Relaxed structures from a DFT study of a Si vacancy near the interface of SiO2 on 4H-SiC(1-100)

They can include metastable forms and reference structures, such as a clean host or a free molecule. Learned potentials proposed many of the starting structures, and made any amorphous part.

A periodic cell (C80H4O69Si111, charge +4), relaxed in r2SCAN:
264
Lattice="12.3112 0 0 0 10.0772 0 -0.1149 0.7693 25.09" pbc="T T T"
Si 7.633 5.112 0.136
C 7.88 7.022 0.098
C 4.653 7.194 0.145
Si 4.539 5.274 0.152
C 1.49 7.189 0.23
H 3.052 10.043 0.164
Si 10.745 5.087 0.31
Si 1.494 5.296 0.295
C 10.719 6.989 0.289
C 6.093 4.588 1.047
Si -0.005 2.659 1.149
Si 6.107 2.697 1.134
Si 3.039 2.796 1.104
C 9.161 4.537 1.128
Si 3.067 7.781 1.137
Si 6.137 7.815 1.122
Si 9.191 2.689 1.229
C -0.003 4.552 1.165
C 3.051 4.691 1.181
Si -0.005 7.802 1.199
C 3.06 9.644 1.188
C 6.193 9.669 1.157
C 9.209 9.681 1.174
C 12.239 9.658 1.183
Si 9.216 7.839 1.255
Si 1.513 0.214 2.038
Si 4.597 0.225 2.026
C 1.54 2.104 2.025
C 4.564 2.117 2.004
Si 7.672 0.216 2.106
Si 10.743 0.214 2.105
C 7.643 2.099 2.078
C 10.755 2.098 2.076
Si 6.124 5.226 2.875
Si 9.188 5.218 2.912
Si 12.287 5.213 2.941
Si 3.058 5.263 2.942
C 6.172 7.13 2.872
C 9.215 7.122 2.94
C 12.282 7.116 2.934
C 3.071 7.154 2.918
Si 1.523 2.723 3.812
Si 4.581 2.728 3.8
Si 7.661 2.724 3.84
Si 10.75 2.72 3.84
C 1.52 4.613 3.834
C 4.6 4.619 3.808
C 7.656 4.615 3.808
C 10.733 4.61 3.817
Si 1.528 7.767 3.822
Si 4.608 7.776 3.804
Si 7.673 7.763 3.848
C 1.509 9.651 3.816
C 4.609 9.659 3.804
Si 10.76 7.758 3.855
C 7.682 9.642 3.856
C 10.743 9.639 3.857
Si -0.021 0.204 4.726
Si 3.055 0.206 4.701
Si 6.13 0.212 4.719
Si 9.213 0.204 4.748
C -0.021 2.097 4.711
C 3.053 2.099 4.699
C 6.122 2.103 4.703
C 9.209 2.099 4.73
Si 1.517 5.239 5.61
Si 4.603 5.245 5.591
Si 7.669 5.243 5.6
Si 10.742 5.239 5.602
C 1.526 7.134 5.597
C 4.621 7.143 5.587
C 7.691 7.136 5.618
C 10.753 7.131 5.62
Si -0.026 2.716 6.486
Si 3.05 2.723 6.473
Si 6.128 2.732 6.475
Si 9.213 2.726 6.506
C 3.062 4.613 6.494
C 6.133 4.619 6.487
C 9.212 4.617 6.5
C 12.276 4.605 6.492
Si -0.012 7.758 6.489
Si 3.072 7.762 6.48
Si 6.153 7.771 6.499
Si 9.23 7.766 6.522
C -0.026 9.642 6.5
C 3.054 9.648 6.477
C 9.214 9.65 6.519
C 6.137 9.657 6.488
C 4.592 2.102 7.338
C 1.504 2.091 7.359
C 7.668 2.118 7.379
C 10.754 2.094 7.406
Si 1.513 10.277 7.374
Si 4.59 10.286 7.359
Si 7.668 10.301 7.376
Si 10.754 10.27 7.399
Si -0.025 5.225 8.268
Si 3.068 5.237 8.282
Si 9.209 5.246 8.28
Si 6.134 5.251 8.263
C 0.005 7.116 8.265
C 3.086 7.132 8.265
C 6.181 7.145 8.286
C 9.249 7.138 8.338
Si 1.495 2.705 9.128
Si 4.588 2.731 9.092
C 1.5 4.593 9.145
Si 1.545 7.755 9.136
Si 4.634 7.762 9.143
C 4.59 9.642 9.127
C 7.66 9.675 9.144
Si 7.66 2.738 9.157
Si 10.755 2.693 9.193
C 4.615 4.619 9.185
C 10.732 4.606 9.202
C 7.67 4.652 9.158
Si 10.823 7.745 9.187
Si 7.706 7.814 9.187
C 1.5 9.638 9.154
C 10.753 9.631 9.2
C 3.051 2.068 9.927
C 6.104 2.108 9.983
Si 9.188 10.248 10.044
Si 3.051 10.252 10.012
Si 6.104 10.307 10.002
C -0.014 2.094 10.106
C 9.196 2.07 10.054
Si -0.025 10.28 10.076
Si 1.497 5.224 10.909
Si 7.667 5.313 10.917
C 1.525 7.116 10.915
C 4.667 7.137 10.925
Si 4.643 5.24 11.002
Si 10.75 5.157 10.993
C 7.779 7.312 11.059
Si 3.018 2.719 11.629
Si 6.044 2.724 11.734
Si -0.046 7.748 11.683
Si 9.218 2.698 11.809
C 3.027 4.611 11.762
C 9.14 4.645 11.837
Si 3.103 7.728 11.785
C 9.113 9.513 11.828
C 3.043 9.591 11.791
C 6.077 9.731 11.78
Si -0.039 2.705 11.925
C -0.046 4.622 11.905
C 6.222 4.603 11.89
Si 6.082 7.876 11.882
C 12.231 9.591 11.852
C 8.648 8.109 12.001
C 4.491 2.141 12.62
C 7.6 2.162 12.639
C 1.584 2.045 12.659
C 10.699 2.011 12.713
Si 1.532 10.197 12.706
Si 4.532 10.332 12.681
Si 7.549 10.378 12.707
Si 10.705 10.189 12.817
O 11.911 7.051 13.112
O 8.724 4.958 13.195
O 3.294 6.968 13.228
O 8.747 7.677 13.255
Si 2.947 5.39 13.468
O 6.246 7.548 13.502
Si 7.156 4.47 13.568
Si -0.024 5.511 13.578
H 10.641 2.367 13.754
O 2.063 2.546 13.949
O 7.333 2.851 13.899
O 1.479 5.409 14.13
H 4.58 9.851 14.075
Si 3.708 2.814 14.164
O 1.691 9.662 14.213
O 7.535 9.768 14.215
O 3.916 4.443 14.364
Si 7.507 8.146 14.366
O 10.772 9.737 14.369
O 11.32 5.07 14.773
O 6.609 5.147 14.876
O 4.159 2.085 15.498
Si 1.752 8.959 15.681
O 2.791 7.708 15.75
O 7.675 7.779 15.902
O 0.223 8.46 15.936
Si 11.184 9.362 15.915
O 11.012 3.067 16.419
Si 11.316 4.657 16.352
Si 6.091 5.147 16.421
O 5.077 6.407 16.497
O 9.955 8.624 16.618
O 2.258 10.075 16.745
O 11.524 0.59 16.772
Si 4.177 2.828 16.947
Si 3.97 7.508 16.868
O 5.481 3.757 16.961
O 2.952 3.87 17.103
O 0.445 4.919 17.076
O 10.118 5.435 17.081
O 4.6 9.012 17.117
O 7.429 5.237 17.261
Si 8.509 8.315 17.258
Si 11.698 2.016 17.447
O 0.933 2.418 17.687
Si 3.556 10.135 17.739
Si 1.514 3.929 17.819
O 4.144 1.555 17.946
O 7.754 9.602 17.933
Si 8.801 5.499 18.017
O 3.225 7.085 18.247
O 8.659 7.109 18.353
O 11.028 2.131 18.907
O 8.9 4.337 19.156
O 3.139 9.578 19.205
O 1.755 4.355 19.356
Si 8.01 10.181 19.463
Si 3.304 8.005 19.581
O 9.588 9.764 19.573
O 7.88 1.753 19.746
O 4.786 7.779 20.184
Si 8.556 3.198 20.289
O 11.692 8.129 20.323
Si 11.28 2.147 20.509
O 2.082 7.59 20.53
O 7.029 9.285 20.456
Si 10.691 9.368 20.674
Si 1.183 4.331 20.861
O 0.186 3.069 21.019
Si 6.111 8.055 21.044
O 11.548 10.699 21.012
O 9.89 2.74 21.092
O 0.364 5.723 21.103
Si 0.594 7.325 21.078
O 6.932 6.655 21.222
O 7.757 4.12 21.413
O 2.431 4.139 21.923
O 9.701 8.967 21.906
Si 7.773 5.585 22.103
O 9.232 6.369 22.314
O 5.566 8.344 22.55
O 0.556 7.914 22.593
Si 9.381 7.84 22.944
O 2.956 8.923 23.11
Si 2.749 4.507 23.456
Si 1.416 8.798 23.613
Si 4.502 8.932 23.584
O 4.101 5.424 23.741
O 7.312 5.435 23.675
O 0.797 10.317 23.689
O 4.962 10.501 23.742
O 7.656 0.883 23.854
O 10.507 0.866 23.882
O 1.471 5.431 23.895
O 8.064 8.246 23.92
H 10.691 5.451 23.987
O 10.557 8.147 24.071
Si 6.178 1.128 24.532
Si 12.001 1.058 24.538
Si 9.082 1.222 24.57
O 2.868 3.272 24.558
O 5.981 2.734 24.748
O -0.091 2.673 24.76
O 9.084 2.836 24.812

A periodic cell (C80H4O69Si111), relaxed in r2SCAN:
264
Lattice="12.3112 0 0 0 10.0772 0 -0.1149 0.7693 25.09" pbc="T T T"
C 4.601 7.189 0.141
Si 7.616 5.158 0.176
Si 4.524 5.274 0.172
C 7.753 7.064 0.195
C 1.486 7.18 0.232
H 3.028 10.032 0.179
Si 10.742 5.137 0.342
Si 1.473 5.289 0.311
C 10.735 7.03 0.36
C 6.069 4.571 1.048
Si 6.155 7.767 1.047
Si 6.088 2.688 1.14
Si 3.019 2.778 1.128
C 9.145 4.535 1.12
Si 3.051 7.76 1.122
Si 12.287 2.647 1.16
Si 9.177 2.691 1.224
C 12.293 4.532 1.17
C 3.028 4.673 1.183
Si 9.206 7.752 1.188
Si 12.274 7.756 1.174
C 3.035 9.628 1.201
C 9.184 9.647 1.177
C 12.226 9.634 1.192
C 6.159 9.651 1.16
Si 1.489 0.19 2.045
Si 4.585 0.199 2.026
C 1.518 2.083 2.036
C 4.544 2.097 2.01
Si 7.657 0.184 2.09
Si 10.714 0.18 2.096
C 7.625 2.08 2.069
C 10.734 2.075 2.073
C 6.136 7.111 2.845
Si 3.035 5.246 2.946
Si 6.1 5.211 2.871
Si 9.17 5.205 2.908
Si 12.272 5.195 2.944
C 3.044 7.134 2.909
C 9.197 7.101 2.937
C 12.277 7.096 2.933
Si 1.5 2.701 3.822
Si 4.56 2.704 3.804
Si 7.641 2.698 3.83
Si 10.729 2.696 3.837
C 1.499 4.591 3.84
C 4.574 4.595 3.804
C 7.633 4.586 3.795
C 10.716 4.583 3.81
Si 1.504 7.742 3.816
Si 4.59 7.748 3.777
Si 7.652 7.728 3.799
Si 10.737 7.725 3.825
C 1.486 9.63 3.827
C 4.584 9.636 3.809
C 7.657 9.617 3.846
C 10.723 9.614 3.854
Si 3.034 0.179 4.705
Si 6.115 0.181 4.713
Si 9.191 0.173 4.738
Si 12.262 0.178 4.731
C 3.031 2.076 4.707
C 6.103 2.073 4.698
C 9.188 2.07 4.722
C 12.266 2.075 4.719
Si 1.488 5.219 5.615
Si 4.573 5.22 5.582
Si 7.644 5.215 5.578
Si 10.722 5.214 5.589
C 1.501 7.115 5.596
C 4.578 7.117 5.563
C 7.65 7.108 5.572
C 10.734 7.105 5.593
Si 3.024 2.701 6.48
Si 6.112 2.694 6.47
Si 9.192 2.692 6.5
Si 12.253 2.696 6.497
C 3.034 4.592 6.497
C 6.106 4.58 6.461
C 9.188 4.58 6.471
C 12.249 4.584 6.497
Si 3.041 7.738 6.483
Si 6.116 7.738 6.453
Si 9.192 7.729 6.466
Si 12.268 7.735 6.484
C 3.028 9.628 6.487
C 6.12 9.626 6.489
C 9.196 9.617 6.51
C 12.255 9.624 6.512
C 4.572 2.076 7.337
C 1.477 2.076 7.372
C 7.652 2.062 7.372
C 10.725 2.072 7.419
Si 1.482 10.257 7.388
Si 4.574 10.257 7.361
Si 7.664 10.252 7.391
Si 10.719 10.255 7.425
Si 6.109 5.209 8.229
C 6.118 7.104 8.212
C 9.195 7.101 8.229
Si 3.031 5.224 8.284
Si 9.192 5.204 8.251
Si 12.234 5.211 8.283
C 3.043 7.119 8.276
C 12.268 7.107 8.253
Si 1.462 2.698 9.144
Si 4.572 2.709 9.091
C 7.649 4.553 9.084
Si 4.613 7.737 9.139
Si 7.666 7.742 9.103
Si 10.712 7.739 9.143
C 4.579 9.621 9.128
Si 7.656 2.669 9.152
Si 10.718 2.674 9.222
C 1.464 4.589 9.157
C 4.588 4.6 9.166
C 10.693 4.566 9.209
Si 1.486 7.741 9.159
C 1.472 9.629 9.172
C 7.661 9.618 9.176
C 10.719 9.622 9.222
C 3.031 2.054 9.93
C 6.085 2.075 9.981
Si 3.037 10.233 10.012
Si 6.106 10.269 10.012
C 9.172 2.017 10.119
C -0.035 2.091 10.137
Si 12.258 10.264 10.121
Si 9.177 10.154 10.189
Si 7.623 5.226 10.808
C 7.519 7.058 10.784
C 10.836 7.085 10.829
Si 1.453 5.249 10.924
C 1.496 7.14 10.946
C 4.675 7.144 10.933
Si 4.627 5.252 10.971
Si 10.689 5.274 10.998
Si 3.015 2.718 11.627
Si 6.027 2.726 11.724
C 3.014 4.61 11.744
C 6.169 4.586 11.836
C 9.094 4.629 11.811
Si 3.099 7.72 11.781
Si 6.233 7.848 11.839
Si 12.21 7.782 11.827
C 3.054 9.586 11.794
C 6.129 9.721 11.788
Si 9.192 2.73 11.86
C 12.238 4.653 11.933
C 12.255 9.642 11.934
Si -0.035 2.765 11.952
C 9.141 9.704 12.201
C 4.491 2.114 12.613
C 1.596 2.062 12.675
C 7.561 2.247 12.674
Si 1.556 10.229 12.706
Si 4.56 10.296 12.662
Si 7.541 0.427 12.772
C 10.723 2.119 12.78
O 8.871 8.378 12.902
Si 10.771 10.323 12.928
O 8.638 5.139 13.131
O 3.28 6.948 13.231
O 12.146 7.112 13.322
Si 2.964 5.36 13.449
Si 7.102 4.585 13.492
O 6.508 7.522 13.45
Si 0.039 5.52 13.611
H 10.68 2.537 13.798
O 7.295 2.991 13.904
O 2.103 2.525 13.982
H 4.583 9.828 14.062
Si 3.745 2.799 14.154
O 1.53 5.294 14.179
Si 7.733 8.347 14.181
O 1.767 9.726 14.232
O 3.953 4.427 14.344
O 7.372 9.937 14.297
O 10.906 9.845 14.491
O 11.371 5.086 14.822
O 6.473 5.235 14.786
O 4.229 2.123 15.516
O 2.973 7.792 15.722
O 7.977 7.871 15.711
Si 1.891 9.013 15.673
O 0.386 8.493 16.007
Si 11.343 9.393 15.991
Si 11.43 4.674 16.385
Si 6.184 5.185 16.362
O 11.137 3.08 16.457
O 5.239 6.476 16.631
O 2.401 10.131 16.743
O 10.15 8.648 16.753
O 11.698 0.6 16.879
Si 4.097 7.574 16.886
Si 4.282 2.874 16.95
O 5.577 3.817 16.979
O 7.642 5.177 16.998
O 0.567 4.939 17.094
O 3.058 3.906 17.157
O 10.287 5.445 17.205
Si 8.621 8.346 17.171
O 4.731 9.065 17.186
Si 11.81 2.043 17.505
O 1.038 2.452 17.775
Si 3.67 10.19 17.764
Si 1.62 3.963 17.864
O 7.841 9.617 17.88
O 4.269 1.608 17.969
Si 8.863 5.503 17.961
O 3.242 7.162 18.207
O 8.632 7.107 18.254
O 11.079 2.167 18.931
O 8.838 4.36 19.127
O 3.208 9.638 19.221
O 1.835 4.391 19.402
Si 8.025 10.187 19.433
Si 3.319 8.047 19.565
O 9.597 9.793 19.6
O 7.886 1.772 19.734
O 4.793 7.764 20.154
Si 8.539 3.237 20.291
O 11.675 8.164 20.348
O 7.005 9.295 20.391
Si 11.284 2.173 20.537
O 2.059 7.634 20.459
Si 10.66 9.385 20.741
Si 1.206 4.356 20.888
O 0.2 3.097 21.026
Si 6.106 8.068 21.042
O 11.524 0.651 21.053
O 9.891 2.794 21.074
O 0.381 5.747 21.079
Si 0.594 7.355 21.071
O 6.923 6.672 21.224
O 7.767 4.169 21.418
O 9.65 8.983 21.932
O 2.438 4.141 21.95
Si 7.788 5.638 22.145
O 9.227 6.424 22.332
O 5.504 8.373 22.508
O 0.604 7.91 22.576
Si 9.36 7.89 23.055
O 2.932 8.957 23.101
Si 2.739 4.501 23.497
Si 1.403 8.794 23.643
Si 4.472 8.929 23.6
O 7.302 5.463 23.699
O 0.769 10.31 23.688
O 4.948 10.498 23.742
O 4.09 5.411 23.753
O 7.634 0.894 23.859
O 10.486 0.865 23.889
O 1.452 5.417 23.903
O 7.985 8.237 23.893
H 10.685 5.487 24.022
O 10.637 8.121 24.032
Si 11.975 1.036 24.565
Si 6.159 1.115 24.556
Si 9.06 1.199 24.599
O 2.85 3.253 24.572
O 5.949 2.725 24.749
O -0.103 2.655 24.768
O 9.069 2.821 24.812

A periodic cell (C80H4O69Si111, charge +1, net moment 1 μB), relaxed in r2SCAN:
264
Lattice="12.3112 0 0 0 10.0772 0 -0.1149 0.7693 25.09" pbc="T T T"
Si 7.633 5.168 0.184
Si 4.541 5.279 0.169
C 7.77 7.073 0.208
C 1.503 7.185 0.241
C 4.619 7.193 0.156
H 3.05 10.032 0.175
Si 10.76 5.147 0.347
Si 1.492 5.295 0.312
C 10.751 7.039 0.371
Si 6.108 2.696 1.139
Si 3.039 2.786 1.12
C 9.164 4.545 1.131
C 6.087 4.58 1.056
Si 3.071 7.766 1.127
Si 6.176 7.776 1.056
Si -0.005 2.655 1.158
Si 9.195 2.701 1.227
C 0 4.54 1.176
C 3.048 4.679 1.186
Si 9.224 7.762 1.198
Si 12.292 7.764 1.179
C 3.056 9.634 1.199
C 12.245 9.642 1.193
C 6.179 9.659 1.163
C 9.203 9.657 1.181
Si 1.51 0.198 2.036
Si 4.606 0.208 2.02
C 1.54 2.091 2.031
C 4.564 2.106 2.008
Si 7.676 0.193 2.09
Si 10.733 0.19 2.093
C 7.645 2.09 2.075
C 10.753 2.084 2.076
Si 6.124 5.222 2.876
Si 9.191 5.216 2.915
Si 12.294 5.204 2.946
Si 3.061 5.254 2.946
C 3.072 7.143 2.921
C 6.165 7.121 2.863
C 12.296 7.106 2.945
C 9.219 7.112 2.954
Si 1.525 2.709 3.811
Si 4.583 2.715 3.798
Si 7.662 2.711 3.832
Si 10.751 2.706 3.834
C 1.524 4.598 3.84
C 4.6 4.606 3.812
C 7.657 4.6 3.811
C 10.738 4.594 3.821
Si 7.68 7.741 3.82
Si 10.757 7.736 3.835
Si 1.529 7.751 3.814
Si 4.622 7.758 3.785
C 1.511 9.639 3.821
C 4.608 9.646 3.807
C 7.679 9.629 3.853
C 10.744 9.624 3.857
Si -0.022 0.187 4.715
Si 3.059 0.189 4.692
Si 6.134 0.193 4.709
Si 9.213 0.185 4.735
C -0.02 2.083 4.711
C 3.055 2.085 4.7
C 6.123 2.088 4.702
C 9.21 2.084 4.728
Si 1.521 5.227 5.607
Si 4.605 5.234 5.586
Si 7.67 5.231 5.592
Si 10.745 5.227 5.595
C 1.531 7.122 5.6
C 4.623 7.13 5.585
C 7.69 7.123 5.615
C 10.757 7.118 5.618
Si -0.026 2.701 6.479
Si 3.053 2.709 6.466
Si 6.132 2.716 6.466
Si 9.213 2.711 6.497
C 3.065 4.599 6.495
C 6.134 4.604 6.485
C 9.214 4.602 6.497
C 12.278 4.591 6.492
Si -0.011 7.744 6.479
Si 3.077 7.747 6.472
Si 6.157 7.755 6.493
Si 9.23 7.75 6.512
C -0.025 9.629 6.499
C 3.056 9.635 6.476
C 6.14 9.642 6.488
C 9.216 9.635 6.516
C 4.594 2.088 7.335
C 1.505 2.078 7.356
C 7.67 2.1 7.375
C 10.755 2.08 7.404
Si 1.516 10.262 7.364
Si 4.594 10.27 7.352
Si 7.673 10.28 7.376
Si 10.753 10.254 7.393
Si -0.024 5.214 8.26
Si 3.071 5.226 8.275
Si 6.138 5.239 8.255
Si 9.209 5.234 8.271
C 0.006 7.105 8.261
C 3.088 7.121 8.262
C 6.181 7.131 8.285
C 9.249 7.125 8.338
Si 1.496 2.692 9.118
Si 4.594 2.719 9.083
Si 7.665 2.726 9.147
C 1.5 4.58 9.141
C 7.673 4.631 9.147
Si 1.547 7.741 9.128
Si 4.636 7.747 9.143
C 1.503 9.626 9.149
C 4.594 9.63 9.122
C 7.669 9.659 9.148
Si 10.753 2.684 9.187
C 4.616 4.607 9.181
C 10.735 4.596 9.198
Si 10.821 7.733 9.179
Si 7.703 7.79 9.208
C 10.753 9.617 9.199
C 3.053 2.055 9.918
C 6.107 2.097 9.975
Si 3.056 10.237 10.003
Si 6.113 10.291 10
C -0.012 2.083 10.099
C 9.198 2.064 10.05
Si 9.191 10.237 10.069
Si -0.024 10.266 10.068
Si 1.497 5.217 10.899
Si 7.673 5.328 10.896
C 1.522 7.106 10.909
C 4.653 7.131 10.925
Si 4.646 5.24 10.991
Si 10.748 5.17 10.983
C 7.738 7.285 11.062
Si 3.02 2.707 11.616
Si 6.052 2.719 11.722
Si 12.247 7.729 11.663
Si 9.212 2.697 11.804
C 3.026 4.598 11.753
C 9.141 4.638 11.82
Si 3.102 7.715 11.772
C 3.046 9.581 11.787
C 9.108 9.553 11.848
C 12.236 9.578 11.844
C 6.085 9.724 11.77
Si -0.04 2.7 11.912
C -0.047 4.615 11.899
C 6.22 4.599 11.873
Si 6.116 7.858 11.857
C 8.745 8.055 11.991
C 1.584 2.034 12.644
C 4.493 2.13 12.606
C 7.593 2.165 12.639
C 10.704 2.014 12.701
Si 1.53 10.187 12.685
Si 4.548 10.315 12.665
Si 7.586 10.371 12.679
Si 10.691 10.184 12.781
O 11.938 7.045 13.115
O 8.725 4.943 13.182
O 3.273 6.956 13.225
O 8.792 7.654 13.332
Si 7.152 4.477 13.541
Si 2.944 5.374 13.451
O 6.248 7.559 13.491
Si -0.018 5.502 13.568
H 10.653 2.364 13.744
O 2.068 2.529 13.94
O 7.307 2.863 13.897
Si 3.713 2.802 14.139
O 1.482 5.377 14.133
H 4.574 9.854 14.067
O 1.685 9.675 14.208
O 7.524 9.783 14.201
Si 7.541 8.152 14.327
O 3.916 4.432 14.354
O 10.79 9.76 14.353
O 11.333 5.075 14.781
O 6.616 5.158 14.86
O 4.153 2.087 15.488
O 2.787 7.722 15.739
Si 1.745 8.972 15.668
O 7.655 7.821 15.898
O 0.219 8.474 15.939
Si 11.178 9.381 15.892
O 11.006 3.085 16.441
Si 11.316 4.672 16.358
Si 6.097 5.161 16.395
O 5.074 6.415 16.479
O 9.95 8.661 16.616
O 2.258 10.083 16.74
O 11.534 0.609 16.753
Si 3.974 7.523 16.845
Si 4.176 2.841 16.926
O 5.478 3.772 16.941
O 2.95 3.88 17.097
O 0.442 4.929 17.096
O 10.117 5.453 17.085
O 4.604 9.027 17.092
Si 8.491 8.348 17.239
O 7.425 5.248 17.254
Si 11.699 2.021 17.452
O 0.935 2.427 17.685
Si 3.562 10.145 17.724
Si 1.518 3.936 17.827
O 4.145 1.569 17.932
O 7.761 9.636 17.948
Si 8.792 5.524 18.017
O 3.231 7.101 18.223
O 8.648 7.135 18.334
O 11.039 2.117 18.915
O 8.89 4.359 19.154
O 3.157 9.588 19.191
O 1.779 4.348 19.363
Si 8.01 10.199 19.492
Si 3.316 8.01 19.568
O 9.584 9.777 19.605
O 7.885 1.781 19.775
O 4.804 7.775 20.145
Si 8.557 3.24 20.319
O 11.678 8.142 20.352
Si 11.283 2.146 20.521
O 2.072 7.594 20.482
O 7.006 9.308 20.458
Si 10.662 9.366 20.737
Si 1.195 4.335 20.872
O 0.203 3.066 21.005
O 11.536 10.705 21.035
O 9.908 2.777 21.088
O 0.373 5.727 21.077
Si 0.596 7.334 21.081
Si 6.105 8.061 21.06
O 6.929 6.667 21.23
O 7.787 4.174 21.439
O 2.435 4.144 21.936
O 9.662 8.986 21.942
Si 7.799 5.645 22.158
O 9.236 6.431 22.349
O 5.496 8.338 22.527
O 0.61 7.899 22.584
Si 9.37 7.898 23.066
O 2.942 8.959 23.113
Si 2.749 4.507 23.482
Si 1.411 8.793 23.643
Si 4.481 8.928 23.611
O 7.312 5.471 23.712
O 0.779 10.309 23.688
O 4.97 10.494 23.742
O 4.1 5.418 23.751
O 7.653 0.902 23.859
O 10.502 0.874 23.889
O 1.465 5.422 23.905
O 7.996 8.249 23.908
H 10.701 5.494 24.029
O 10.648 8.133 24.045
Si 11.991 1.042 24.561
Si 6.178 1.119 24.553
Si 9.077 1.209 24.598
O 2.866 3.263 24.565
O -0.086 2.661 24.769
O 5.968 2.729 24.751
O 9.087 2.831 24.817
